## ordered AlP₀.₂₅As₀.₇₅ (Pmm2)
HSE06 results
remark: doubtful
harmonic average of the effective mass of holes over crystal directions: 0.279 m0

## K₂RbCsOI₂ (I4mm)
PBEsol results
remark: doubtful
harmonic average of the effective mass of holes over crystal directions: 1.840 m0

## Ag₂SrSiS₄ (I222)
PBEsol results
harmonic average of the effective mass of holes over crystal directions: 0.373 m0
arithmetic mean of the Voigt and Reuss shear moduli: 19.36 GPa
aggregate Young's modulus Y (VRH): 51.95 GPa
VRH Poisson's ratio: 0.341
isotropic aggregate VP: 4.221 km/s

## K2Be2PAs (P-6m2)
PBEsol results
harmonic average of the effective mass of holes over crystal directions: 0.358 m0
arithmetic mean of the Voigt and Reuss shear moduli: 34.35 GPa
aggregate Young's modulus Y (VRH): 82.18 GPa
elastic stiffness coefficient c11: 131.1 GPa
elastic stiffness coefficient c12: 30.09 GPa

## ordered GeS₀.₅Se₀.₂₅Te₀.₂₅ (Cm)
HLE16 results
remark: doubtful
harmonic average of the effective mass of holes over crystal directions: 0.129 m0

## ZnAg₂GeS₄ (I4̄2m)
r2SCAN results
harmonic average of the effective mass of holes over crystal directions: 0.399 m0

## AgCd2AlSe4 (I-42m)
PBEsol results
harmonic average of the effective mass of holes over crystal directions: 0.280 m0
arithmetic mean of the Voigt and Reuss shear moduli: 16.82 GPa
aggregate Young's modulus Y (VRH): 45.90 GPa
elastic stiffness coefficient c11: 71.39 GPa
elastic stiffness coefficient c12: 49.85 GPa

## NaSrTeI (R3m)
mTASK results
harmonic average of the effective mass of holes over crystal directions: 1.103 m0